Simulation summary

cyclo[CH(CH2CH3)CH2CH2CH2CH2CH2]* → cyclo[C(CH2CH3)CH2CH2CH2CH2CH2]* + H* on Ru(10-15) / optB88-vdW//rev-vdW-DF2 (remark: not checked against measurements) / ΔE_r (each adsorbed species calculated separately) -0.15 eV
scission of surface-bound Al(CH3)Cl2 into surface-bound AlCl2 and CH3 on Mo(321) / rev-vdW-DF2 (remark: this method puts whole depositions too far uphill) / ΔE_r (each adsorbed species calculated separately) -0.53 eV